DFT results

1. NbIr2Ru (space group Cmcm): DFT (PBEsol) energy of formation -0.50 eV/atom
2. In5BP3Sb3 (space group P3m1): DFT (r2SCAN) elastic constant C44 23.92 GPa, Poisson's ratio (Hill average) 0.285, Vickers hardness (empirical estimate) 4.392 GPa, longitudinal speed of sound in a polycrystal 4.293 km/s, transverse speed of sound in a polycrystal 2.355 km/s, elastic Debye temperature 258.9 K
3. Mg8Al (space group I4/mmm): mBEEF energy of formation 0.02 eV/atom
4. Cd6SSe4Te (space group P3m1): hybrid DFT (HSE06) calculated band gap 0.00 eV
5. BaCaSi4 (space group P6/mmm): OFR2 density of states within about 0.4 eV of the Fermi level 0.501 states/eV per atom
6. Ba3Bi2P4 (space group C2/c): DFT (r2SCAN) energy of formation -0.75 eV/atom
7. Fe5Pt4 (space group I4/mmm), no spin: DFT (PBEsol) lattice constant a 7.749 Å, lattice constant c 3.671 Å, density 15.96 g/cm³, mean distance to the nearest neighbour 2.433 Å
8. ReTe2Cl12 (space group P-1), -1.2% uniaxial strain along [001]: rev-vdW-DF2 largest spin moment on one atom 2.188 μB, energy relative to the unstrained cell 0.445 meV/atom, uniaxial stress, positive in tension -0.286 GPa
9. C8H4Cr2O8P2 (space group Cmce): hybrid DFT (HSE06) (remark: doubtful: it includes the strain energy of another functional's geometry) energy of formation -0.55 eV/atom
10. Ba2RuHgN (space group P4/mmm): GAM energy of formation -0.06 eV/atom
11. Y5N (space group R-3m): DFT (PBEsol) bulk modulus 56 GPa
12. kyanite (Al2SiO5), +2% biaxial strain in the (001) plane, other dimensions held: DD-r²SCANH (remark: doubtful: a label or description may not fit the structure that was computed) calculated band gap 9.29 eV; vs observed: unstrained Al2SiO5 (kyanite, P-1): band gap 9.4 eV (300 K, normal-incidence specular reflectance)
13. RbCuWO4 (space group I-4), -1.5% biaxial strain in the (001) plane: DFT (r2SCAN) energy relative to the unstrained cell 1.936 meV/atom, mean in-plane stress, positive in tension -0.953 GPa
14. Cu2ZnSnSe2Te2 (space group C2), +2.25% uniaxial strain along [001]: DFT (r2SCAN) lattice constant a 13.17 Å, lattice constant b 5.864 Å, lattice constant c 6.034 Å, density 5.795 g/cm³, mean distance to the nearest neighbour 2.493 Å, shortest distance from Se to its first shell of neighbours 2.422 Å
15. TaAgGa2 (space group P4/mmm): hybrid DFT (HSE06) density of states within about 0.2 eV of the Fermi level 0.201 states/eV per atom, mean Fermi velocity 8.346 10⁵ m/s
16. C6H11NSe5 (space group P1), at 4 GPa: HSE06+D3 longest distance from H to its first shell of neighbours 1.502 Å, change in volume -18.01 %